Calculated properties

Crystal; System; Theory; Remark; Result
(Ca, Si)-codoped w-GaN with Ca on 12.5% and Si on 12.5% of cation sites; zero pressure, one Ga₃₆Ca₆Si₆N₄₈ SQS, single-domain state; DFT (r2SCAN); not checked against measurements; "piezoelectric coefficient e33 0.79 C m⁻²; piezoelectric coefficient e31 -0.33 C m⁻²; piezoelectric coefficient e15 -0.30 C m⁻²; effective piezoelectric stress coefficient e31,f of a clamped film -0.58 C m⁻²"
(Sr, Zr)-codoped w-AlN with Sr on 25% and Zr on 25% of cation sites; zero pressure, one Al₂₄Sr₁₂Zr₁₂N₄₈ SQS, single-domain state; DFT (LDA); not checked against measurements; "piezoelectric coefficient e33 2.08 C m⁻²; piezoelectric coefficient e31 -0.49 C m⁻²; piezoelectric coefficient e15 -0.40 C m⁻²; effective piezoelectric stress coefficient e31,f of a clamped film -1.90 C m⁻²"
Pca2₁ Hf₀.₂₅Zr₀.₇₅O₂ with 3.12% Sr on cation sites, compensated by vacancies on 1.56% of O sites; zero external stress, one Zr₂₄Hf₇SrO₆₃ SQS supercell, one domain, index 1 for the long axis and 3 for the polar axis, pointing along P relative to fluorite; hybrid DFT (HSE06); not checked against measurements; "piezoelectric coefficient e33 -1.30 C m⁻²; piezoelectric coefficient e31 -1.81 C m⁻²; piezoelectric coefficient e32 -1.74 C m⁻²; piezoelectric coefficient e15 -0.32 C m⁻²; piezoelectric coefficient e24 0.54 C m⁻²"
Pca2₁ ZrO₂ with 9.38% Cd on cation sites, compensated by vacancies on 4.69% of O sites; zero external stress, one Zr₂₉Cd₃O₆₁ SQS supercell, one domain, index 1 for the long axis and 3 for the polar axis, pointing along P relative to fluorite; DFT (r2SCAN); "not checked against measurements; the polar phase is strongly distorted"; "piezoelectric coefficient e33 0.70 C m⁻²; piezoelectric coefficient e31 0.80 C m⁻²; piezoelectric coefficient e32 -0.85 C m⁻²; piezoelectric coefficient e15 0.32 C m⁻²; piezoelectric coefficient e24 0.74 C m⁻²"
wurtzite Al₀.₆₇Sc₀.₃₃N with Zn on 8.33% of the cation sites and O on 8.33% of the anion sites; zero pressure, one Al₂₈Sc₁₆Zn₄N₄₄O₄ SQS, single-domain state; hybrid DFT (HSE06); not checked against measurements; "piezoelectric coefficient e33 2.98 C m⁻²; piezoelectric coefficient e31 -0.76 C m⁻²; piezoelectric coefficient e15 -0.21 C m⁻²; effective piezoelectric stress coefficient e31,f of a clamped film -2.86 C m⁻²"
hexagonal wurtzite Al₀.₈₃Sc₀.₁₇N with compensating cation and N vacancies at sublattice site fractions of 2.08% and 2.08% respectively; zero pressure, one Al₃₉Sc₈N₄₇ SQS, single-domain state; DFT (PBEsol); -; "piezoelectric coefficient e33 2.17 C m⁻²; piezoelectric coefficient e31 -0.64 C m⁻²; piezoelectric coefficient e15 -0.29 C m⁻²; effective piezoelectric stress coefficient e31,f of a clamped film -1.72 C m⁻²"
(Zn, Ti)-codoped w-GaN with Zn on 16.7% and Ti on 16.7% of cation sites; zero pressure, one Ga₃₂Zn₈Ti₈N₄₈ SQS, single-domain state; DFT (PBEsol); not checked against measurements; "piezoelectric coefficient e33 0.96 C m⁻²; piezoelectric coefficient e31 -0.42 C m⁻²; piezoelectric coefficient e15 -0.22 C m⁻²; effective piezoelectric stress coefficient e31,f of a clamped film -0.77 C m⁻²"
(Ca, Ge)-codoped w-AlN with Ca on 4.17% and Ge on 4.17% of cation sites; zero pressure, one Al₄₄Ca₂Ge₂N₄₈ SQS, single-domain state; DFT (LDA); not checked against measurements; "piezoelectric coefficient e33 1.61 C m⁻²; piezoelectric coefficient e31 -0.64 C m⁻²; piezoelectric coefficient e15 -0.38 C m⁻²; effective piezoelectric stress coefficient e31,f of a clamped film -1.17 C m⁻²"
(Zn, W)-codoped w-GaN with Zn on 6.25% and W on 2.08% of cation sites; zero pressure, one Ga₄₄Zn₃WN₄₈ SQS, single-domain state; DFT (PBEsol); not checked against measurements; "piezoelectric coefficient e33 0.74 C m⁻²; piezoelectric coefficient e31 -0.44 C m⁻²; piezoelectric coefficient e15 -0.27 C m⁻²; effective piezoelectric stress coefficient e31,f of a clamped film -0.63 C m⁻²"
wurtzite Al₀.₇₅Sc₀.₂₅N:Si with 6.25% cation-site substitution and 2.08% of cation sites vacant for charge compensation; (0001) film, biaxial strain ε = -1%, one Al₃₂Sc₁₂Si₃N₄₈ quasirandom cell, no domain walls; DFT (LDA); not checked against measurements; "piezoelectric coefficient e33 2.16 C m⁻²; piezoelectric coefficient e31 -0.67 C m⁻²; piezoelectric coefficient e15 -0.38 C m⁻²; effective piezoelectric stress coefficient e31,f of a clamped film -1.77 C m⁻²"
polar orthorhombic (Pca21) ZrO2 with Al on 12.5% of the cation sites and compensating vacancies on 3.12% of the O sites, with the dopants filling adjacent cation planes in turn, normal to the polar phase's b axis; stress-free, Zr28Al4O62 cell, single domain, axis 1 the long one and 3 along the polarization as counted from fluorite; hybrid DFT (HSE06); "not checked against measurements; the polar phase is strongly distorted"; "piezoelectric coefficient e33 -0.50 C m⁻²; piezoelectric coefficient e31 -0.32 C m⁻²; piezoelectric coefficient e32 -0.73 C m⁻²; piezoelectric coefficient e15 -0.18 C m⁻²; piezoelectric coefficient e24 0.98 C m⁻²"
B-doped wurtzite AlN (16.7% of cations replaced), dopants in full columns along [0001]; monodomain state, Al₄₀B₈N₄₈ cell at its equilibrium lattice parameters; DFT (PBEsol); not checked against measurements; "piezoelectric coefficient e33 1.61 C m⁻²; piezoelectric coefficient e31 -0.60 C m⁻²; piezoelectric coefficient e15 -0.25 C m⁻²; effective piezoelectric stress coefficient e31,f of a clamped film -1.14 C m⁻²"